DFT results

SiGeN2F2 (Cmmm), at 4.5 GPa by PBE+D3(BJ) → ΔV/V -4.414 %
Nb2Zr2HfN5 (I4mm), pressurized to 20 GPa by DFT (PBEsol) → ΔV/V -5.787 %